DFT results

monoclinic Zn16Si7CO40 (Cm, No. 8) | DFT-r2SCAN | total magnetic moment per atom: 0.00 μB/atom
monoclinic Ag2CdSnTe3S (Cm, No. 8), interstitial nickel atom (Ni_i) | the study of a defect (r2SCAN+rVV10, against HSE06's band edges) | defect formation energy for a midgap Fermi level, minimized over the allowed atomic chemical potentials: 2.02 eV | interstitial formation energy at mid-gap (elemental reference): 1.29 eV
monoclinic Pt2Bi3Sb (100) surface (P2_1, No. 4), slab: large | RPBE | H adsorption energy (RPBE): 0.11 eV | RPBE adsorption energy of CO: -0.60 eV | difference in adsorption energy (H minus CO) calculated with the RPBE functional: 0.71 eV
tetragonal KAg2AsSe4 (I-42m, No. 121) | r2SCAN+rVV10 | atomic volume: 26.3 Å^3/atom
trigonal Li2ReBr6 (0001) surface (P-31m, No. 162) | r2SCAN+rVV10 | γ_surf: 0.10 J m⁻²
hexagonal Y3AlN2 (10-10) surface (P6_3/mmc, No. 194) | r2SCAN+rVV10 | work function: 2.77 eV
orthorhombic Sc2CoSn6 (Cmmm, No. 65), interstitial hydrogen atom (H_i) | DFT-r2SCAN | interstitial hydrogen binding energy: -0.41 eV | V(host + one H atom) − V(host): 1.9 Å^3 | net cell magnetic moment change ΔM for one added H atom: 0.00 μB
orthorhombic BaSiN2 (001) surface (Cmce, No. 64) | G0W0 from r2SCAN, with the vacuum from r2SCAN | IP (G0W0): 4.49 eV | EA (G0W0): -0.12 eV
triclinic Na2Se2O7 (001) surface (P-1, No. 2) | DFT-r2SCAN | γ_surf: 0.23 J m⁻²
tetragonal MgZr2Ga2 (310) surface (P4/mbm, No. 127) | the study of adsorption in HSE06 (starting from r2SCAN's structures) | H adsorption energy (HSE06): -1.36 eV | N adsorption energy (HSE06): -2.97 eV | E_ads(H) − E_ads(N) (HSE06): 1.61 eV
orthorhombic Mg3In5 (Cmmm, No. 65) | DFT-r2SCAN | calculated density: 5.72 g/cm3 | E_compound − E_competing phases: 13 meV/atom | cohesive energy of the solid: 2.24 eV per atom | density of states at the Fermi energy: 0.38 per eV per atom
Zr2Ge (I4/mcm) | RPBE | H adsorption energy (RPBE): -0.916 eV
LaZn11 (I41/amd), (210) surface | the study of adsorption in HSE06 (starting from r2SCAN's structures) | adsorption energy E_ads of COOH calculated with the HSE06 hybrid functional: -1.36 eV | ΔEad(COOH) − ΔEad(HCOO) from hybrid DFT (HSE06): 1.070 eV | adsorption energy E_ads of HCOO calculated with the HSE06 hybrid functional: -2.43 eV
orthorhombic LaIrCu (001) surface (Imma, No. 74) | DFT-r2SCAN | γ_surf: 1.14 J m⁻²
monoclinic ZrV3O9 (Cc, No. 9) | DFT-HSE06 | formation energy per atom: -2.71 eV per atom
Heusler Co2FeSi (110) surface, slab: large | DFT-r2SCAN | r²SCAN adsorption energy of O: -0.55 eV